CePd2Al3In5 (space group Cm) (+1.5% biaxial strain in the (100) plane) was studied in HISS, where its magnetic moment per atom equals 0.1 μB per atom.

Within LDA, FeRh7 (space group I4/mmm) (remark: doubtful: it includes the strain energy of another functional's geometry) is found to have a ΔE_f of 0.0 eV per atom.

Within GGA-PBEsol, MgCd3Te4 (space group P-4m2) (on the lattice of MgZn3Te4) is found to have an electron effective mass of 0.11 m₀.

Within GGA-PBEsol, Sc4SrBaO8 (space group No. 1) is found to have an atomic volume of 17 Å^3/atom.

Within HSE, orthorhombic SnAg3 (strained +3% in shear between [010] and [001]) is found to have an electronic DOS in a window of about ±0.2 eV centered on the Fermi energy of 0.227 states/eV per atom, a strain-induced change in total energy of 1.567 meV/atom and a shear stress τ of 0.798 GPa.

Within r²SCAN, Sc4RhAu2Ga (space group R-3m) (at 6 GPa) is found to have a calculated E_g of 0.0 eV.

Within HSE, Cs2Rb2KCuSb2 (space group R-3m) is found to have a unit-cell edge length a of 6.322 Å, a c-axis length of 28.98 Å, a volumetric mass density of 3.889 g/cc, an average nearest-neighbor distance of 3.293 Å, a shortest K–X distance (X in the first shell) of 3.905 Å and a maximum distance from K to its first-shell neighbors of 4.315 Å.

Nb2Co8NiGa (space group P3m1) was studied in MACE-MPA-0 (machine-learned potential), where its ΔE_f equals -0.1 eV per atom.

niobia (space group No. 51) (biaxially strained by -2% in the (001) plane) was studied in MACE-MPA-0 (machine-learned potential), where its strain-induced change in total energy equals 12.99 meV/atom and its average of the two in-plane principal stresses (tension taken as positive) equals -8.139 GPa.

Within PET-OMat-S (machine-learned potential), Pb2BaTe2Se (space group No. 71) is found to have a Hill-averaged shear modulus G_H of 16.09 GPa, a VRH Young's modulus of 42.01 GPa, a ν (Hill average) of 0.305, a polycrystalline longitudinal sound velocity of 2.913 km/s, a polycrystalline transverse sound velocity of 1.542 km/s and a Debye temperature Θ_D from the average sound velocity of 155.1 K.

Within MS0, arsenic(V) chloride (space group No. 194) (remark: doubtful: it includes the strain energy of another functional's geometry) is found to have a ΔE_f of -0.5 eV per atom.

Within SevenNet-l3i5 (machine-learned potential), Sc6O3N2 (space group No. 12) is found to have an atomic volume of 12 Å^3/atom.